First-principles data

According to ωB97X-D3(BJ), gaseous NMe2⁺ (singlet, rearranged, cation of: dimethylaminyl radical) has a N partial atomic charge (Hirshfeld) of 0.01 e.